Simulation summary

crystal & space group & system & theory & remark & result \\
\hline
Na2Si2S5 & Cmcm & - & HSE06 & - & calculated band gap 4.50 eV \\
K2AuAl3Te6 & Ibam & - & r2SCAN & - & density 4.79 g/cm³; energy above competing phases 57 meV/atom; cohesive energy 3.18 eV/atom \\
Ir4BeSi2 & Pnma & - & PBEsol & - & bulk modulus 284 GPa \\
Tc6IrSi & P-6 & - & r2SCAN & - & magnetic moment 0.00 μB per atom \\
Ba6ThO8 & Fm-3m & - & HSE06 & - & calculated least direct gap 4.09 eV \\
GaSn9 & I-4 & (001) face & r2SCAN & - & surface energy 0.70 J/m² \\
ScAlN2 & Pmc21 & - & HSE06 & - & lattice thermal conductivity in its best direction at 300 K by the Boltzmann equation in HSE06 61.50 W/(m K) \\
Rb3Au3Zn4 & P21/m & - & r2SCAN & - & calculated band gap 0.00 eV \\
CdZnMn2O4 & I-4 & temperature: 300, grain: 50 & r2SCAN+U & without scattering by spins & lattice thermal conductivity in its best direction at 300 K by the Boltzmann equation in r2SCAN+U 9.57 W/(m K); mean lattice thermal conductivity with one isotope of each element at 300 K by the Boltzmann equation in r2SCAN+U 8.94 W/(m K); lattice thermal conductivity along a at 300 K by the Boltzmann equation in r2SCAN+U 9.57 W/(m K); lattice thermal conductivity along b at 300 K by the Boltzmann equation in r2SCAN+U 9.57 W/(m K); lattice thermal conductivity along c at 300 K by the Boltzmann equation in r2SCAN+U 7.14 W/(m K) \\
SrTaNbO4 & Pmc21 & - & HSE06 & - & calculated least direct gap 2.48 eV \\
Na5Te & Pmmn & - & r2SCAN & - & volume 33.3 Å³ per atom \\
Ta5VRe4 & P4/mmm & - & PBEsol & - & phonon-limited resistivity at 300 K along the best direction, with spin-orbit coupling 4.45 μΩ cm; ratio of the highest to the lowest resistivity by direction, with spin-orbit coupling 1.97; phonon-limited resistivity at 77 K by Ziman's formula, with spin-orbit coupling 0.72 μΩ cm; rise of the phonon-limited resistivity with temperature at 300 K, with spin-orbit coupling 0.370 % per K; Drude lifetime of the electrons at 300 K, with spin-orbit coupling 37.7 fs; plasma energy in PBEsol, with spin-orbit coupling 4.94 eV \\
Y2W3O12 & P-1 & - & r2SCAN0 & - & calculated band gap 6.86 eV \\
FeSeS & Pmn21 & - & DD-r2SCANH with spin-orbit coupling & - & excess of the least direct gap over the band gap by DD-r2SCANH 0.44 eV \\
CaMo2O7 & P21 & - & HSE06 & - & volume 19.0 Å³ per atom \\
BeAl2SiO6 & P21/c & - & HSE06 & - & calculated band gap 6.95 eV \\
Cs3Al3OSe4S & P-1 & (010) surface & r2SCAN & - & surface energy 0.14 J/m² \\
Au2SnSb & P63/mmc & - & r2SCAN & - & magnetic moment 0.00 μB per atom \\
Ca2Ge3O8 & R-3m & - & HSE06 & - & calculated band gap 4.56 eV \\
Ag3In8Ga & P422 & (211) face & PBEsol & - & surface energy 0.62 J/m² \\
ZrAgBi & P4/nmm & - & rev-vdW-DF2 & - & bulk modulus 86 GPa \\
MgPd2Sn & Fm-3m & - & r2SCAN & - & spin polarisation of the current, negative for the minority spin 0.00 %; lowest plasma frequency of any direction 7.56 eV; highest plasma frequency of any direction 7.56 eV; resistivity times mean free path 9.1 10⁻¹⁶ Ω m²; resistivity times mean free path, along the best axis 9.1 10⁻¹⁶ Ω m²; resistivity times mean free path, along the worst axis 9.1 10⁻¹⁶ Ω m² \\
GaAl4 & I4/m & - & r2SCAN & - & volume 16.1 Å³ per atom \\
Rh2H3 & R-3c & (10-10) surface & r2SCAN & - & work function 5.00 eV \\